{"formula": "FeMo", "sg": "Pm-3m", "xc": "DFT-PBEsol", "E_f [eV per atom]": 0.17}
{"formula": "Cu2NiSn", "sg": "P4/mmm", "xc": "DFT-HSE06", "minimum optical phonon frequency ω_min at the Γ point (imaginary modes negative) [cm^-1]": 119.4}